Within r²SCAN, the 155Gd Mössbauer parameters of Gd3Mg3CuAl2 (space group #189) is found to have an isomer shift δ at the Gd site referred to a source embedded in SmPd3 of 0.36 mm/s, an e²qQ for Gd of -4.44 mm/s and an electric field gradient Vzz at Gd of -10.1 ×10²¹ V/m².
The 155Gd Mössbauer parameters of SrGdAgSe2S (space group #63) was studied in r2SCAN+rVV10, where its isomer shift δ at the Gd site referred to a source embedded in SmPd3 equals 0.56 mm/s, its e²qQ for Gd equals 1.96 mm/s, its electric field gradient Vzz at Gd equals 4.46 ×10²¹ V/m² and its ηQ(Gd) equals 0.31.
Within r²SCAN, the 155Gd Mössbauer parameters of Sr2GdTaO6 (space group #14) is found to have an isomer shift δ at the Gd site referred to a source embedded in SmPd3 of 0.44 mm/s, an e²qQ for Gd of 1.58 mm/s, an electric field gradient Vzz at Gd of 3.59 ×10²¹ V/m² and a ηQ(Gd) of 0.24.
The 155Gd Mössbauer parameters of GdRh5Si3 (space group #176) was studied in r²SCAN, where its isomer shift δ at the Gd site referred to a source embedded in SmPd3 equals 0.48 mm/s, its e²qQ for Gd equals -2.51 mm/s, its electric field gradient Vzz at Gd equals -5.69 ×10²¹ V/m² and its ηQ(Gd) equals 0.77.
The 155Gd Mössbauer parameters of SrGdAuSe3 (space group #63) was studied in r2SCAN+rVV10, where its isomer shift δ at the Gd site referred to a source embedded in SmPd3 equals 0.59 mm/s, its e²qQ for Gd equals 2.19 mm/s, its electric field gradient Vzz at Gd equals 4.97 ×10²¹ V/m² and its ηQ(Gd) equals 0.41.
Within r²SCAN, the 155Gd Mössbauer parameters of GdY2SbO7 (space group #63) is found to have an isomer shift δ at the Gd site referred to a source embedded in SmPd3 of 0.61 mm/s, an e²qQ for Gd of -9.30 mm/s, an electric field gradient Vzz at Gd of -21.1 ×10²¹ V/m² and a ηQ(Gd) of 0.97.
The 155Gd Mössbauer parameters of Gd2Cu2In (space group #127) was studied in r²SCAN, where its isomer shift δ at the Gd site referred to a source embedded in SmPd3 equals 0.30 mm/s, its e²qQ for Gd equals 2.49 mm/s, its electric field gradient Vzz at Gd equals 5.67 ×10²¹ V/m² and its ηQ(Gd) equals 0.75.
The 155Gd Mössbauer parameters of RbGdTeSe (space group #160) was studied in r2SCAN+rVV10, where its isomer shift δ at the Gd site referred to a source embedded in SmPd3 equals 0.53 mm/s, its e²qQ for Gd equals 1.11 mm/s, its electric field gradient Vzz at Gd equals 2.52 ×10²¹ V/m² and its ηQ(Gd) equals 0.02.
The 155Gd Mössbauer parameters of GdI3 (space group #12) was studied in r2SCAN+rVV10, where its isomer shift δ at the Gd site referred to a source embedded in SmPd3 equals 0.53 mm/s, its e²qQ for Gd equals -0.09 mm/s, its electric field gradient Vzz at Gd equals -0.21 ×10²¹ V/m² and its ηQ(Gd) equals 0.33.
Within r2SCAN+rVV10, the 155Gd Mössbauer parameters of C12H12GdNaO12 (space group #20) is found to have an isomer shift δ at the Gd site referred to a source embedded in SmPd3 of 0.56 mm/s, an e²qQ for Gd of -3.23 mm/s, an electric field gradient Vzz at Gd of -7.33 ×10²¹ V/m² and a ηQ(Gd) of 0.85.
Within r²SCAN, the 155Gd Mössbauer parameters of GdMgGa (space group #189) is found to have an isomer shift δ at the Gd site referred to a source embedded in SmPd3 of 0.40 mm/s, an e²qQ for Gd of 5.65 mm/s and an electric field gradient Vzz at Gd of 12.8 ×10²¹ V/m².
The 155Gd Mössbauer spectrum of Gd2Pt4ZnSi3 (space group P-4m2) was studied in r²SCAN, where its isomer shift δ at the Gd site referred to a source embedded in SmPd3 equals 0.58 mm/s, its e²qQ for Gd equals 3.02 mm/s, its electric field gradient Vzz at Gd equals 6.85 ×10²¹ V/m² and its ηQ(Gd) equals 0.19.
Within r2SCAN+rVV10, the 155Gd Mössbauer parameters of C6H14ClGdN10O7 (space group #2) is found to have an isomer shift δ at the Gd site referred to a source embedded in SmPd3 of 0.60 mm/s, an e²qQ for Gd of 5.50 mm/s, an electric field gradient Vzz at Gd of 12.5 ×10²¹ V/m² and a ηQ(Gd) of 0.64.
The 155Gd Mössbauer parameters of GdCo2B2C (space group #139) was studied in r²SCAN, where its isomer shift δ at the Gd site referred to a source embedded in SmPd3 equals 0.53 mm/s, its e²qQ for Gd equals 6.12 mm/s, its electric field gradient Vzz at Gd equals 13.9 ×10²¹ V/m² and its ηQ(Gd) equals 0.00.
The 155Gd Mössbauer parameters of Li4GdOsO6 (space group #5) was studied in r²SCAN, where its isomer shift δ at the Gd site referred to a source embedded in SmPd3 equals 0.44 mm/s, its e²qQ for Gd equals 6.33 mm/s, its electric field gradient Vzz at Gd equals 14.4 ×10²¹ V/m² and its ηQ(Gd) equals 0.11.
The 155Gd Mössbauer parameters of Gd2Re2C3 (space group #12) was studied in r²SCAN, where its isomer shift δ at the Gd site referred to a source embedded in SmPd3 equals 0.47 mm/s, its e²qQ for Gd equals -4.62 mm/s, its electric field gradient Vzz at Gd equals -10.5 ×10²¹ V/m² and its ηQ(Gd) equals 0.22.
Within r²SCAN, the 155Gd Mössbauer parameters of Gd2YIrAu2In3 (space group #38) is found to have an isomer shift δ at the Gd site referred to a source embedded in SmPd3 of 0.37 mm/s, an e²qQ for Gd of 1.15 mm/s, an electric field gradient Vzz at Gd of 2.62 ×10²¹ V/m² and a ηQ(Gd) of 0.86.
Within r²SCAN, the 155Gd Mössbauer spectrum of CaGd2Cu2Al7 (space group R-3m) is found to have an isomer shift δ at the Gd site referred to a source embedded in SmPd3 of 0.40 mm/s, an e²qQ for Gd of 1.26 mm/s, an electric field gradient Vzz at Gd of 2.87 ×10²¹ V/m² and a ηQ(Gd) of 0.00.
The 155Gd Mössbauer parameters of Gd2SbI2 (space group #164) was studied in r2SCAN+rVV10, where its isomer shift δ at the Gd site referred to a source embedded in SmPd3 equals 0.62 mm/s, its e²qQ for Gd equals -0.19 mm/s, its electric field gradient Vzz at Gd equals -0.43 ×10²¹ V/m² and its ηQ(Gd) equals 0.00.
Within r²SCAN, the 155Gd Mössbauer parameters of GdCuOTe (space group #129) is found to have an isomer shift δ at the Gd site referred to a source embedded in SmPd3 of 0.55 mm/s, an e²qQ for Gd of 7.20 mm/s, an electric field gradient Vzz at Gd of 16.4 ×10²¹ V/m² and a ηQ(Gd) of 0.00.
The 155Gd Mössbauer parameters of LiGdNiPb (space group #216) was studied in r²SCAN, where its isomer shift δ at the Gd site referred to a source embedded in SmPd3 equals 0.39 mm/s, its e²qQ for Gd equals -0.06 mm/s, its electric field gradient Vzz at Gd equals -0.141 ×10²¹ V/m² and its ηQ(Gd) equals 0.00.
Within r2SCAN+rVV10, the 155Gd Mössbauer parameters of GdUH2I4 (space group #187) is found to have an isomer shift δ at the Gd site referred to a source embedded in SmPd3 of 0.64 mm/s, an e²qQ for Gd of 2.66 mm/s, an electric field gradient Vzz at Gd of 6.05 ×10²¹ V/m² and a ηQ(Gd) of 0.01.
Within r²SCAN, the 155Gd Mössbauer parameters of RbGdF4 (space group #123) is found to have an isomer shift δ at the Gd site referred to a source embedded in SmPd3 of 0.63 mm/s, an e²qQ for Gd of 3.26 mm/s, an electric field gradient Vzz at Gd of 7.40 ×10²¹ V/m² and a ηQ(Gd) of 0.00.
The 155Gd Mössbauer spectrum of K3GdAt6 (space group C2) was studied in r2SCAN+rVV10, where its isomer shift δ at the Gd site referred to a source embedded in SmPd3 equals 0.54 mm/s, its e²qQ for Gd equals 0.87 mm/s, its electric field gradient Vzz at Gd equals 1.98 ×10²¹ V/m² and its ηQ(Gd) equals 0.81.
Within r²SCAN, the 155Gd Mössbauer parameters of Gd2Re3B6 (space group #15) is found to have an isomer shift δ at the Gd site referred to a source embedded in SmPd3 of 0.51 mm/s, an e²qQ for Gd of -7.14 mm/s, an electric field gradient Vzz at Gd of -16.2 ×10²¹ V/m² and a ηQ(Gd) of 0.88.
Within r²SCAN, the 155Gd Mössbauer parameters of GdPtSb (space group #216) is found to have an isomer shift δ at the Gd site referred to a source embedded in SmPd3 of 0.40 mm/s, an e²qQ for Gd of -0.01 mm/s, an electric field gradient Vzz at Gd of -0.028 ×10²¹ V/m² and a ηQ(Gd) of 0.00.
Within r²SCAN, the 155Gd Mössbauer parameters of GdB2 (space group #191) is found to have an isomer shift δ at the Gd site referred to a source embedded in SmPd3 of 0.34 mm/s, an e²qQ for Gd of -3.34 mm/s, an electric field gradient Vzz at Gd of -7.59 ×10²¹ V/m² and a ηQ(Gd) of 0.00.
Within r²SCAN, the 155Gd Mössbauer spectrum of Na2Gd2MgSi4O12F2 (space group P21/c) is found to have an isomer shift δ at the Gd site referred to a source embedded in SmPd3 of 0.54 mm/s, an e²qQ for Gd of 7.49 mm/s, an electric field gradient Vzz at Gd of 17.0 ×10²¹ V/m² and a ηQ(Gd) of 0.48.
Within r²SCAN, the 155Gd Mössbauer parameters of Gd(SO4)Cl (space group #14) is found to have an isomer shift δ at the Gd site referred to a source embedded in SmPd3 of 0.64 mm/s, an e²qQ for Gd of -4.75 mm/s, an electric field gradient Vzz at Gd of -10.8 ×10²¹ V/m² and a ηQ(Gd) of 0.36.
The 155Gd Mössbauer parameters of NaCaGdF6 (space group #143) was studied in r²SCAN, where its isomer shift δ at the Gd site referred to a source embedded in SmPd3 equals 0.61 mm/s, its e²qQ for Gd equals -1.06 mm/s, its electric field gradient Vzz at Gd equals -2.41 ×10²¹ V/m² and its ηQ(Gd) equals 0.00.
The 155Gd Mössbauer parameters of Gd2Ru2Ir3B4 (space group #69) was studied in r²SCAN, where its isomer shift δ at the Gd site referred to a source embedded in SmPd3 equals 0.41 mm/s, its e²qQ for Gd equals -7.67 mm/s, its electric field gradient Vzz at Gd equals -17.4 ×10²¹ V/m² and its ηQ(Gd) equals 0.91.
Within r²SCAN, the 155Gd Mössbauer parameters of Gd3CuGeS7 (space group #173) is found to have an isomer shift δ at the Gd site referred to a source embedded in SmPd3 of 0.61 mm/s, an e²qQ for Gd of -4.66 mm/s, an electric field gradient Vzz at Gd of -10.6 ×10²¹ V/m² and a ηQ(Gd) of 0.86.